Simulation summary

(010) orthorhombic Nb2S5 surface (Pmmn), 22.6 Å film / PET-OMAD-S (machine-learned potential) / surface formation energy 0.56 J m-2
(110) chalcopyrite CGSe surface, 6.0 Å film / LDA (remark: doubtful: it includes the strain energy of another functional's geometry) / surface formation energy 0.50 J m-2
(010) orthorhombic Cd2ZnSTe2 surface (Imm2), 6.5 Å film / MACE-MPA-0 (machine-learned potential) / surface formation energy 0.23 J m-2
(11-20) trigonal SrMn2As2 surface (P-3m1), 7.9 Å film / PBE (remark: not the ground state; doubtful: it includes the strain energy of another functional's geometry) / surface formation energy 0.68 J m-2
(100) monoclinic WMoSi4 surface (C2/m), 7.8 Å film / PET-OMAD-S (machine-learned potential) / surface formation energy 2.45 J m-2
stishovite (SiO2) (P42/mnm), (100) surface, 10.5 Å film / LDA (remark: doubtful: it includes the strain energy of another functional's geometry) / surface formation energy 1.65 J m-2 [lab value: SiO2 (amorphous): mean surface energy = 0.26 J/m² (296 K, total surface energy, anhydrous, heat of solution)]
(010) monoclinic KSb2 surface (C2/m), 8.4 Å film / rSCAN (remark: doubtful: it includes the strain energy of another functional's geometry) / surface formation energy 0.31 J m-2
MgGeN2 (P3m1), (11-20) surface, 8.1 Å film / PET-OMat-S (machine-learned potential) / surface formation energy 1.10 J m-2
NaBS2 (P21/c), (110) surface, 8.5 Å film / LDA (remark: doubtful: it includes the strain energy of another functional's geometry) / surface formation energy 0.41 J m-2
(100) monoclinic IrCu5 surface (C2/m), 6.3 Å film / r²SCAN / surface formation energy 1.75 J m-2
(100) monoclinic Pd2Ni3 surface (C2/m), 7.3 Å film / MACE-MPA-0 (machine-learned potential) / surface formation energy 1.97 J m-2
(10-10) wurtzite gallium(III) antimonide surface, 14.9 Å film / r²SCAN / surface formation energy 0.48 J m-2